DFT results

| Compound | Symmetry | Functional | Remark | Magnetic moment [μB/atom] | experiment |
|---|---|---|---|---|---|
| double perovskite Ba₂LuIrO₆ | - | DFT (r2SCAN) | - | 0.2 | - |
| TiPt₂ | Immm | DFT (r2SCAN) | - | 0.0 | - |
| Nd₃FeO₆ | Cmc2₁ | r2SCAN+U | 4f moments left out | 0.5 | - |
| CoZn4 | I4/m | DFT (r2SCAN) | - | 0.2 | - |
| lead(II) oxide (PbO) | Cmcm | r2SCAN+rVV10 | - | 0.0 | - |
| Cs4MgF6 | R-3c | r2SCAN+rVV10 | - | 0.0 | - |
| CaCe(PO₄)₂ | I4̄m2 | r2SCAN+rVV10 | - | 0.0 | - |
| DyMn2Si2 | I4/mmm | DFT (r2SCAN) | 4f moments left out | 0.0 | saturation moment per atom 1.31 μB (ThCr2Si2 type, powder, 4.2 K, at 20 kOe, Faraday method) |
| Rb₂CoCl₅ | P4/mmm | r2SCAN+U | - | 0.0 | - |
| perovskite cadmium metastannate | - | r2SCAN+rVV10 | - | 0.0 | - |
| BaPd | Cmcm | DFT (r2SCAN) | - | 0.0 | - |
| LaPt2Ge2 | P21/c | DFT (r2SCAN) | - | 0.0 | - |
| P₂Te₃ | R3̄m | r2SCAN+D4 | - | 0.0 | - |
| Fe3O2(O2)3 | R-3m | r2SCAN+U | - | 0.0 | - |
| MnIn₂F₆ | Imma | HSE06+D3 | - | 0.0 | - |
| Ca₄RhIn | P1̄ | DFT (r2SCAN) | - | 0.0 | - |
| MgTiN₂ | R3̄m | r2SCAN+rVV10 | - | 0.0 | - |
| Hg₄Se₃S | Pmn2₁ | r2SCAN+rVV10 | - | 0.0 | - |
| Ga4As2O9 | Pbam | DFT (r2SCAN) | - | 0.0 | - |
| TiNbSbO₆ | P1̄ | DFT (r2SCAN) | - | 0.0 | - |
| Pb₃WO₆ | C2/c | r2SCAN+rVV10 | - | 0.0 | - |
| K₂MnS₂ | Ibam | r2SCAN+rVV10 | - | 0.0 | - |
| ThTc₂Si₂ | I4/mmm | DFT (r2SCAN) | - | 0.0 | - |
| BaZn2(BO3)2 | P212121 | DFT (r2SCAN) | - | 0.0 | - |
| CaPdIn₄ | Cmcm | r2SCAN+rVV10 | - | 0.0 | - |
| Pd8AuTe2 | C2/m | DFT (r2SCAN) | - | 0.0 | - |
| LaY3Pt3Ag | Pmm2 | DFT (r2SCAN) | - | 0.0 | - |
| RbNi4Sb2 | R-3m | DFT (r2SCAN) | - | 0.0 | - |
| NdGaO3 | Pnma | DFT (r2SCAN) | 4f moments left out | 0.0 | - |
| Gd₃ZnAlS₇ | P6₃ | DFT (r2SCAN) | the magnetic order is undecided | 0.0 | - |
| CaSn₃ | Pm3̄m | DFT (r2SCAN) | - | 0.0 | - |
| La₂CuSb₄ | P4̄m2 | r2SCAN+rVV10 | - | 0.0 | - |